Ir5 Ni1 [P-6m2, hexagonal], same cell size and shape as NiCu5; HSE06; density of states within about 0.2 eV of the Fermi level 0.770 states/eV per atom
Ga1 La2 Rh1 [P4/mmm, tetragonal]; PET-OMat-S (machine-learned potential); lowest optical phonon at the zone centre (negative if imaginary) 48.50 cm⁻¹
Li1 O1 Rb1 [P4/nmm, tetragonal], same cell size and shape as KLiO; B3PW91; calculated band gap 5.0 eV
Nb1 Sb2 [Immm, orthorhombic]; r2SCAN; density 7.595 g/cm³; mean distance to the nearest neighbour 2.795 Å; lattice constant a 5.379 Å; lattice constant b 5.882 Å; lattice constant c 9.299 Å; mean distance from the Nb site to its 8 nearest neighbours 3.018 Å; vs experimental value: Nb1 Sb2 (monoclinic, C2/m): density = 8.22 g/cm³
ordered PdIn0.5Al0.5 [Fm-3m, cubic]; LDA; energy of formation -0.7 eV/atom
CuPt4 [I4/m]; HSE06 (remark: without LO-TO splitting); top optical phonon 187 cm-1
CuPt-ordered Ga2PAs [R3m], +0.5% biaxial strain in the (0001) plane; r2SCAN; lattice constant a 3.948 Å; lattice constant c 19.22 Å; density 4.711 g/cm³; mean distance to the nearest neighbour 2.388 Å; shortest distance from As to its first shell of neighbours 2.431 Å; longest distance from As to its first shell of neighbours 2.452 Å
ordered Ga0.625Al0.375P [R3m, rhombohedral]; PET-OMAD-S (machine-learned potential); shear modulus (Hill average) 44.05 GPa; Young's modulus (Hill average) 111.7 GPa; elastic constant C11 147.2 GPa; elastic constant C12 50.54 GPa; elastic constant C13 41.75 GPa; elastic constant C33 157.2 GPa
rock-salt SrO, -2.4% axial strain along [111] at fixed cross-section; rev-vdW-DF2; calculated band gap 3.3 eV; vs experimental value: unstrained SrO (NaCl type, Fm-3m): band gap = 6.0 eV (approximate)
PdNiO2 [R-3m], +0.5% biaxial strain in the (0001) plane; r²SCAN-L; density of states within about 0.2 eV of the Fermi level 0.617 states/eV per atom; mean Fermi velocity 2.960 10⁵ m/s; energy relative to the unstrained cell 0.350 meV/atom; mean in-plane stress, positive in tension 1.474 GPa
TiTaAlC [P-3m1]; BEEF-vdW; density of states within about 0.2 eV of the Fermi level 0.287 states/eV per atom; energy relative to the P63mc structure 32.18 meV/atom
Ag1 Zn2 Zr1 [Fm-3m, cubic]; rSCAN; energy of formation -0.2 eV/atom
Bi2 Mg1 Te4 [R-3m, rhombohedral]; GFN1-xTB (tight binding); bulk modulus 59 GPa
Ir1 La4 Zn3 [P4/mmm, tetragonal]; HSE06; bulk modulus 59 GPa
Ta2SiC [P63/mmc], on the lattice of Ta2GaC; r2SCAN; mean distance to the nearest neighbour 2.345 Å; mean distance from the Si site to its 12 nearest neighbours 2.937 Å
Zn6S2Se3Te [P3m1]; PBEsol (remark: without LO-TO splitting); top optical phonon 328 cm-1